{"compound": "BaHfAl", "space_group": "Cmcm, No. 63", "method": "GGA-PBEsol", "enthalpy of formation [eV atom⁻¹]": -0.24}